Formula, Space group, Case, Method, Remark, Result
Ag adatom on free-standing graphene with a divacancy, -, in its adsorbed configuration, r2SCAN+rVV10, -, Bader charge of Ag 0.50 e; Hirshfeld magnetic moment of Ag 0.00 Bohr magnetons; net magnetic moment (spin) 0 Bohr magnetons; closest Ag–C distance 2.49 Å
dimolybdenum nitride, I41/amd, "vacancy-mediated Ag diffusion, replacing molybdenum, with a molybdenum-site vacancy as its partner", DFT (r2SCAN), -, Bader charge on Ag in the most stable configuration 0.01 e; magnetic moment of Ag in the lowest-energy state 0.0 Bohr magnetons; ΔV_rel (ground state) 0.0 Å³; closest Ag-N contact in the lowest-energy structure 2.56 Å; closest Ag-Mo contact in the lowest-energy structure 2.73 Å
one Ag atom on free-standing intact monolayer h-BN under 4% biaxial tension, -, in its adsorbed configuration, r2SCAN+rVV10, -, Bader charge of Ag 0.01 e; Hirshfeld magnetic moment of Ag 0.83 Bohr magnetons; net magnetic moment (spin) 1 Bohr magnetons; closest Ag–B distance 2.63 Å
molybdenum disilicide, I4/mmm, "vacancy-mediated Ag diffusion, replacing molybdenum, with a molybdenum-site vacancy as its partner", DFT (r2SCAN), -, "Q_B(Ag, TS) from Bader charge analysis -0.35 e; Ag magnetic moment at the saddle point 0.0 Bohr magnetons; defect relaxation volume in the saddle-point configuration 14.5 Å³; d_min(Ag-Si) at the TS 2.56 Å; d_min(Ag-Mo) at the TS 3.04 Å"
an extra Ag atom in amorphous W2N, -, "relaxed from the largest voids, mean over sites", DFT (r2SCAN), a learned potential made the glass, Bader charge of Ag at its equilibrium site -0.01 e; Bader volume of Ag at its equilibrium site 16.2 Å³; magnetic moment of Ag at rest (not at a saddle point) 0.0 Bohr magnetons; nearest-neighbor distance of Ag in the relaxed structure 2.31 Å